DFT results

Formula	Symmetry	System	Functional	Calculated lowest direct band-gap energy E_dir [eV]
wurtzite-derived beryllium silicon nitride (0 1 0) surface	-	8.6 Å film	HSE06	4.914
AlGa2In2Sb5	I-4m2	-	HSE06	0.722
SbBO3	P-1	-	MVS	4.220
AlInAsSb (11-20) surface	P3m1	8.6 Å film	HISS+SOC	1.992
InBr2 (indium dibromide)	Pnna	(0 0 1)-oriented surface, 10.3 Å film	MS1	3.169
SnPb4S5 (1 1 0) surface	I4/m	19.7 Å film	PBEsol	0.271
YSeF (yttrium fluoroselenide)	P6_3/mmc	(10-10)-oriented surface, 3.5 Å film	r2SCAN	2.536
InAgMgSe3 (0 1 0) surface	Cm	8.5 Å film	HSE06	2.399